| compound | case | theory | remark | result |
|---|---|---|---|---|
| amorphous In-Zn oxide (In:Zn = 1:3) | Zn atom (bonded to 4 O; 2.46 Å from the defect) at interstitial H (charge -1; as H on metal; nearest metals Zn at 1.6 Å, Zn at 1.8 Å, Zn at 1.8 Å, Zn at 2.5 Å and Zn at 3.3 Å) | HSE06 on r2SCAN geometries | such values missed their lab check; a learned potential made the glass; usually not the lowest form at this charge | zinc-67 quadrupolar coupling C_Q -12.5 MHz |
| HF/GaN(0001) with NH2 and NH3 on the top-layer Ga atoms in a 3:1 ratio | coverage 0.95 per nm², reacted: split into F (on Ga) and H (on N), 1 F-H bond opened | HSE06-D3//r2SCAN+rVV10 | not checked against measurements; the slab has an unscreened polarization field; other products may be lower | reaction energy for chemisorption from the gas, with reaction at the surface (negative = exothermic) -1.30 eV |
| amorphous InGaZnO4 | reaction Ga-O + HF → Ga-F + H-O of one molecule with one Ga-O bond, at one 1.91 Å bond picked for a low transition state, with the attacked Ga bonded to 5 O, and the leaving O to 2 Ga and 1 In at angles of 104° and 105° to the bond, before the molecule comes | r2SCAN+rVV10 | a learned potential made the glass | net Bader charge of the gallium atom under attack 1.94 e; Bader charge q(O) of the leaving atom -1.28 e |
| gaseous WCl5(OEt) | name: pentachloro(ethoxo)tungsten | r2SCAN-D4//ωB97X-D3(BJ) | not checked against measurements; the ion is at best metastable | adiabatic ionisation energy 9.52 eV |
| amorphous SiO2 surface bearing 4.1 OH per square nanometer | etch step (*O)SiF3 + CF4(g) → *OCF3 + SiF4(g) (CF4 breaking the last Si-O back bond; once the site has reacted with 2 HF), at the Si that starts bonded to F at 1.56, F at 1.57, F at 1.57 and O at 1.60 Å, whose 1.60 Å bond breaks, 1.45 nm² cell | r2SCAN+rVV10 | one patch of a glass that a learned potential made; one site of one small amorphous model; the surface is metastable, as it has a lower form | bond length d_O–C in the product for the bond formed in the reaction 1.34 Å |
| m-hafnia | B(i), net spin 0 μB at charge +1 and 1 μB at charge 0 | r2SCAN meta-GGA | one charge is never the lowest (negative U); the host also self-traps holes; such values missed their lab check | spectral width of the emission at T = 0 K (h⁺ capture, initial q = 0) 0.62 eV |
| clean TiN(100) | tricarbonyl(2,3-dimethylbutadiene)ruthenium adsorbed on a full inhibitor layer of ethanol (bound by EtOH → C2H5O* + ½ H2; 6.7 per nm²), 1.78 nm² cell, gas at 10 Pa | transition-state theory on rev-vdW-DF2//r2SCAN+rVV10 | not checked against measurements; with estimated vibrations | log₁₀ of the equilibrium fractional surface coverage of the undissociated molecule at 250 °C, reactions excluded -11.8 |
| aluminum nitride | Si(Al), charge +1, no free-carrier scattering, 1e20 defects/cm³, averaged over directions | PBEsol (partly with r2SCAN force constants) + T-matrix and Boltzmann transport | the same calculation in r2SCAN missed its lab check on dopants that give free carriers; the defect's scattering is probably a little low | phonon thermal conductivity kph at 300 K for a Casimir length of 20 nm 33.7 W/m·K; phonon thermal conductivity kph at 300 K for a Casimir length of 100 nm 88.0 W/m·K; phonon thermal conductivity kph at 300 K for a Casimir length of 1000 nm 184 W/m·K |